Computed values

mBJ gives CdLiPSe$_4$ (I$\bar{4}$) a computed smallest valence-to-conduction band gap at the same k-point of 2.814 eV.
DFT (LDA) predicts that Al$_4$PSb$_3$ (I$\bar{4}$2m) (keeping the Al$_4$AsSb$_3$ lattice) has a computed smallest valence-to-conduction band gap at the same k-point of 1.053 eV.
hybrid DFT (HSE06) predicts that Zn$_2$LiNaK$_2$S$_4$ (C222) has a computed smallest valence-to-conduction band gap at the same k-point of 3.292 eV.
HISS gives ZnInTlSiTe$_4$ (I222) (+1% uniaxial deformation along [100]) a computed smallest valence-to-conduction band gap at the same k-point of 0.707 eV, a total energy per atom referenced to zero strain of 0.567 meV atom⁻¹ and a uniaxial normal stress (compression negative) of 0.587 GPa.